First-principles data

Si(100)-(2×1), with one H on each dimer atom, loss peak (mostly the Si-H stretch of SiH bonded to three Si) in the infrared difference spectrum (after less before, reacting groups only, field normal to the surface, 20 cm-1 line width) of the step Si-H* + CoCp2 → Si-C5H5* + CoH(C5H5), 1.2 nm² cell; r2SCAN+rVV10 (remark: not checked against measurements; the product may have lower forms); infrared intensity lost (per cell, as that of one line of the same height) 53 km/mol
alpha-cristobalite SiO<sub>2</sub> (101) surface carrying 4.9 × 10¹⁴ single silanols/cm², loss peak (mostly the Si-O stretch of O bonded to Mg and Si; the lower in wavenumber of 2 such) in the infrared difference spectrum (after less before, reacting groups only, field normal to the surface, 20 cm-1 line width) of the step Mg-O-H* + Hf(NMe2)4 → Mg-O-Hf(NMe2)3* + HNMe2 (earlier: MgCp2 binds at O-H and loses Cp as CpH, then H2O replaces the grafted group's Cp with OH, releasing CpH), cell area 1.6 nm²; r2SCAN+rVV10 (remark: not checked against measurements; other bonds also changed, which the equation doesn't show; the product may have lower forms); infrared intensity lost (per cell, as that of one line of the same height) 110 km/mol
clean (0001) surface of ruthenium, loss peak (mostly the umbrella of CH3 bonded to Si) in the infrared difference spectrum (after less before, reacting groups only, field normal to the surface, 20 cm-1 line width) of the step Cl* + SiMe3* → SiMe3Cl (earlier: SiMe3Cl dissociates at its bond to Cl), cell area 1.0 nm²; r2SCAN+rVV10 (remark: not checked against measurements; the product may have lower forms); infrared intensity lost (per cell, as that of one line of the same height) 1.5 km/mol
m-HfO<sub>2</sub>(001), aminated, with bridging NH<sub>2</sub> and bridging OH densities of 3.8 and 3.8 per nm² respectively, loss peak (mostly the symmetric N-H stretch of NH2 bonded to two Hf) in the infrared difference spectrum (after less before, reacting groups only, field normal to the surface, 20 cm-1 line width) of the step N-H* + SiMe3(NMe2) → N-SiMe3* + HNMe2, cell area 1.1 nm²; r2SCAN+rVV10 (remark: not checked against measurements; the product may have lower forms); infrared intensity lost (per cell, as that of one line of the same height) 1.4 km/mol